Simulation summary

| Formula | Case | Functional | Remark | Result |
|---|---|---|---|---|
| gas-phase reaction TaO(OH)3 → TaO(OH)2 + OH | - | PBE0-D3(BJ) | not checked against measurements | bond dissociation enthalpy at 298 K 517.3 kJ/mol; reaction entropy at 298 K and 1 bar 172 J/(mol K) |
| gas-phase reaction Y(dmamp)3 → Y(dmamp)2 + dmamp | dmamp: 1-dimethylamino-2-methyl-2-propoxo | r2SCAN-D4//PBE0-D3(BJ) | not checked against measurements; the functionals disagree widely | bond dissociation enthalpy at 298 K 484.5 kJ/mol |
| gas-phase reaction Ga(iPr-amd) → Ga + iPr-amd | iPr-amd: N,N'-diisopropylacetamidinato | ωB97M(2)//PBE0-D3(BJ) | not checked against measurements | bond dissociation enthalpy at 298 K 363.3 kJ/mol |
| the gas-phase reaction Pt(tfac)2 → Pt(tfac) + tfac | tfac: trifluoroacetylacetonato | CCSD(T)//PBE0-D3(BJ) | not checked against measurements | bond dissociation enthalpy at 298 K 474.9 kJ/mol |
| gas-phase reaction SeCl2 → SeCl + Cl | - | r2SCAN-D4//PBE0-D3(BJ) | - | bond dissociation enthalpy at 298 K 247.5 kJ/mol |
| gas-phase reaction Ag(nacnac) → Ag + nacnac | nacnac: N,N'-dimethyl-2,4-pentanediiminato | PBE0-D3(BJ) | not checked against measurements | bond dissociation enthalpy at 298 K 199.6 kJ/mol; reaction entropy at 298 K and 1 bar 155 J/(mol K) |
| gas-phase reaction TiH2 → TiH + H | - | r2SCAN-D4//PBE0-D3(BJ) | not checked against measurements | bond dissociation enthalpy at 298 K 254.7 kJ/mol |
| gas-phase reaction BMe2Cl → BMe2 + Cl | - | ωB97M(2)//PBE0-D3(BJ) | not checked against measurements | bond dissociation enthalpy at 298 K 524.0 kJ/mol |
| gas-phase reaction SnCl3Br → SnCl3 + Br | - | ωB97M(2)//PBE0-D3(BJ) | - | bond dissociation enthalpy at 298 K 301.0 kJ/mol |
| the gas-phase reaction Cr(CO)5(OH2) → Cr(CO)5 + H2O | - | r2SCAN-D4//PBE0-D3(BJ) | this method missed its lab check; a structure keeps a stray imaginary mode | bond dissociation enthalpy at 298 K 79.4 kJ/mol |
| gas-phase reaction In(guan) → In + guan | guan: N,N'-diisopropyl-2-dimethylamidoguanidinato | PBE0-D3(BJ) | not checked against measurements; spin-orbit coupling is treated only roughly | bond dissociation enthalpy at 298 K 306.7 kJ/mol; reaction entropy at 298 K and 1 bar 139 J/(mol K) |
| gas-phase reaction AlMe2(OH) → AlMe(OH) + Me | - | ωB97M(2)//PBE0-D3(BJ) | not checked against measurements | bond dissociation enthalpy at 298 K 349.4 kJ/mol |
| gas-phase reaction TaBr4 → TaBr3 + Br | - | ωB97M-V//PBE0-D3(BJ) | a ground state's spin is unsure | bond dissociation enthalpy at 298 K 355.5 kJ/mol; Gibbs energy of reaction at 298 K and 1 bar 311 kJ/mol; Gibbs energy of reaction at 500 K and 1 bar 280 kJ/mol; Gibbs energy of reaction at 700 K and 1 bar 249 kJ/mol |
| the gas-phase reaction GeH3 → GeH2 + H | - | PBE0-D3(BJ) | - | bond dissociation enthalpy at 298 K 245.2 kJ/mol; reaction entropy at 298 K and 1 bar 105 J/(mol K) |
| gas-phase reaction NbF5(PH3) → NbF5 + PH3 | - | CCSD(T)//PBE0-D3(BJ) | not checked against measurements | bond dissociation enthalpy at 298 K 50.9 kJ/mol |
| gas-phase reaction SiH3(tBu) → SiH3 + tBu | - | PBE0-D3(BJ) | - | bond dissociation enthalpy at 298 K 308.5 kJ/mol; reaction entropy at 298 K and 1 bar 189 J/(mol K) |